Calculated properties

AgPt2Se4 (P2/m, #10) was studied in r²SCAN+rVV10, where its shear modulus G equals 25 GPa and its E-modulus equals 68 GPa.
orthorhombic perovskite PbRuO3 (Pnma, #62) was studied in r²SCAN, where its volume per atom equals 12.4 Å³ per atom.
CaY2S4 (Pnma, #62) was studied in r²SCAN+rVV10, where its volume per atom equals 23.5 Å³ per atom.
ScInS3 (Cmc21, #36) was studied in HSE06+D3, where its frequency of the highest optical mode at Γ calculated with the HSE06 hybrid functional, neglecting LO–TO splitting equals 368 cm^-1, its fraction of the total IR intensity in the strongest line (HSE06) equals 30 %, its IR intensity of the strongest mode (HSE06) equals 778 km/mol per formula unit and its summed intensity of all IR-active modes per unit volume with the HSE06 hybrid functional equals 24.55 km/mol per Å³.
TbNiGa4 (Cmcm, #63) was studied in r²SCAN with the coupling to phonons, where its r2SCAN Sommerfeld coefficient equals 6.43 mJ/(mol K²).
B32 LiCd was studied in r²SCAN, where its phonon-limited resistivity at 300 K along the most conductive direction (r2SCAN, with any spin-orbit correction) equals 8.28 μΩ-cm.
Th2N2S (P-3m1, #164) was studied in r²SCANh, where its calculated electronic band gap equals 2.37 eV.
Sr4Te3 (R-3m) was studied in optB86b-vdW, where its D_calc equals 4.33 g/cm^3, its formation energy ΔE_cp relative to the most competing phases equals 60 meV atom⁻¹ and its electronic density of states at the Fermi level N(E_F) equals 0.22 per eV per atom.